Computed values

Crystal	Space group	System	Method	Remark	Result
α-cristobalite SiO2(101) surface with 4.9 single silanol groups per nm²	-	O atom (in C5H5O3Ru; bonded to O and C; one of 2 alike) of the adsorbed product of the step O-Ru(C5H5)* + O3 → O-Ru(C5H5O3)* (earlier: RuCp2 binds at O-H and loses Cp as CpH), at a coverage of 0.61/nm²	r2SCAN ΔSCF on r2SCAN+rVV10 geometries	its lab check passed, but had no case like this; the product may have lower forms	core-level O 1s binding energy (from the vacuum level of the adsorbate-free surface, calibrated to one measured line) 539.11 eV; core-level O 1s binding-energy shift (relative to the substrate's own line) 1.14 eV; initial-state part of the O 1s shift (relative to the substrate's own line) 1.70 eV; final-state (screening) part of the O 1s shift (relative to the substrate's own line) -0.56 eV
InP	F-43m	ordered alloy with Be on 1 of 8 In sites, neutral In7BeP8 cell of symmetry F-43m, in shear on (111) along [11-2], other stresses relaxed	r²SCAN	-	true shear stress (at 21% shear strain) 3.69 GPa; true shear stress (at 24.5% shear strain) 4.04 GPa; true shear stress (at 28% shear strain) 4.34 GPa; true shear stress (at 31.5% shear strain) 4.58 GPa; true shear stress (at 35% shear strain) 4.78 GPa; true shear stress (at 38.5% shear strain) 4.92 GPa
gaseous BrO2	-	name: bromine dioxide	binary-encounter-Bethe (BEB) theory on Hartree-Fock orbitals with an ωB97M-V threshold	not checked against measurements; its ionization threshold is unsure	total electron-impact ionization cross section at 12 eV 0.0771 Å²; total electron-impact ionization cross section at 15 eV 0.427 Å²
C vacancy near the interface of nitrided SiO2 on the polar faces of 4H-SiC	-	1.3 Å into the 4H-SiC from interface 1, the Si face, (0001), of 4H-SiC against nitrided SiO2, at a site bonded to 4 Si	TASK	one site in one model; the defect moves or rebonds away from this site; the same calculation in HSE06 missed its lab check	transition level above valence band of 4H-SiC (+2/+1) 1.38 eV; transition level above valence band of 4H-SiC (+1/0) 1.50 eV
vacuum-separated ZrO2 (211) slab containing 5 cation planes and constructed from the antipolar orthorhombic structure (space group Pbca)	-	indexing cell 10.1 Å × 5.3 Å × 5.1 Å, O-to-NH substitution density of 4 per 91 Å² per side	r2SCAN+rVV10	not checked against measurements; sensitive to the arrangement of H	magnitude of the difference between its faces' vacuum levels 0.00 eV; change in ionisation energy from the bare film (from the bulk band edge, mean of both faces) -0.87 eV
amorphous ternary oxide containing indium and zinc in a mole ratio of 2 to 1	-	O atom (bonded to 2 In and 2 Zn at 1.97 to 2.35 Å), pristine structure from quench run 5	r2SCAN with semicore states	such values missed their lab check; a learned potential made the glass	quadrupole coupling C_Q of ¹⁷O 4.25 MHz
bare amorphous Al2O3	-	one impact of a neutral 50 eV Ar atom, incident at 90° to the surface plane, undeflected path 0.79 Å from O and 0.88 Å from Al, respectively 0.6 and 1.2 Å beneath the highest host atom, depth positive below that atom, target temperature 0 K	r2SCAN molecular dynamics	one trajectory, not a mean; a learned potential made the glass	distance from the projectile to its nearest atom (at 0.8 fs) 3.36 Å; distance from the projectile to its nearest atom (at 5 fs) 2.73 Å; distance from the projectile to its nearest atom (at 9.2 fs) 2.13 Å; distance from the projectile to its nearest atom (at 13.4 fs) 1.65 Å; distance from the projectile to its nearest atom (at 19 fs) 1.50 Å; distance from the projectile to its nearest atom (at 20 fs) 1.46 Å
single Zn atom adsorbed at the B step edge (triangular microfacet) of Au(111)	-	-	transition-state theory on r2SCAN+rVV10	this method missed its lab check on barriers; the prefactor is assumed, and may be tenfold off; only a scale, as the barrier is under 3 kT	rate per path of descending the step by exchange (250 °C) 1.8e+11 s⁻¹; rate per path of descending the step by exchange (400 °C) 3e+11 s⁻¹
one additional B atom incorporated in an amorphous TaN matrix	-	one cell, most favorable site, Ta–2.20/2.28/2.28/2.32/2.36/2.41 Å, ZPE neglected	r²SCAN	not checked against measurements; a most stable site has a host atom moved to another place, and a lower one may have been missed; a learned potential made the glass	solution energy at the most stable site (per atom, from α-rhombohedral B) -0.49 eV
wurtzite-type Al0.67Sc0.33N(0001) capacitor with Ti-terminated TiN(111) electrodes at zero bias	-	8 cation planes thick, ordered alloy with zigzag chains of the rarer cation, rock-salt TiN strained to fit the film, single domain, with 1/3 O added for each outermost cation at its top interface, polarized toward the top interface	LDA on r2SCAN+rVV10 geometries	the same calculation in HSE06 missed its lab check; the electrode is strained by up to 5.6%	electron barrier (interface that the polarization points away from) 0.46 eV; electron barrier (interface that the polarization points toward) 1.24 eV; hole barrier (interface that the polarization points away from) 2.36 eV; hole barrier (interface that the polarization points toward) 1.58 eV
threefold-coordinated Si atom bonded to two N and one O, close to the Si4O5N2/Si(001) interface	-	1.9 Å into the amorphous Si4O5N2 from interface 1, total charge 0, reaction: Si-H + H2S → Si-SH + H2	r2SCAN+rVV10	one path at one site in one model; an end point may not be fully relaxed; not checked against measurements	energy of the initial state relative to the neutral passivated site alone and H2S in the gas -0.38 eV; energy of the transition state relative to the neutral passivated site alone and H2S in the gas 1.81 eV
a single Ir adatom at a B step (with a triangular microfacet) of fcc Co(111)	-	-	transition-state theory on RPBE	the same calculation in r2SCAN+rVV10 missed its lab check on barriers; the adatom is metastable, as it's lower once it enters or rearranges the surface	rate per path of hopping along the step's foot (25 °C) 290000 s⁻¹; rate per path of hopping along the step's foot (100 °C) 6.6e+06 s⁻¹; rate per path of hopping along the step's foot (250 °C) 2.3e+08 s⁻¹; rate per path of hopping along the step's foot (400 °C) 1.6e+09 s⁻¹